Calculated properties

Si (Fd-3m), interstitial S at the perfect screw dislocation, Burgers vector 1/2⟨110⟩, line along ⟨110⟩, core structure: glide set, reconstructed with a double period, one defect per 15.4 Å of line by DFT-r2SCAN -> distance from S to its nearest atom (at the core, charge 0) 2.16 Å, Löwdin charge of S (at the core, charge 0) -0.27 e, distance of its best site from the core's centre (charge 0) 0.1 Å, excess Voronoi volume of its best site in the clean core (charge 0) 4.7 %
indium phosphide InP (F-43m), P-site S at a perfect (undissociated) screw dislocation, Burgers vector 1/2⟨110⟩, line along ⟨110⟩, core structure: glide set, reconstructed with a double period, one defect per 16.7 Å of line by DFT-r2SCAN -> distance from S to its nearest atom (in the bulk, charge +1) 2.65 Å, Löwdin charge of S (in the bulk, charge +1) -0.28 e
SiC (P6_3mc), S replacing C at the Si-core Frank partial of vacancy type, 4H polytype, b = 1/4[0001], ξ along ⟨11-20⟩, faulted (0001) plane, lowest-energy core among those searched, 12.3 Å line length per defect by DFT-r2SCAN -> distance from S to its nearest atom (at the core, charge +2) 2.23 Å, Löwdin charge of S (at the core, charge +2) -0.07 e, distance of its best site from the core's centre (charge +2) 2.7 Å, excess Voronoi volume of its best site in the clean core (charge +2) 19.3 %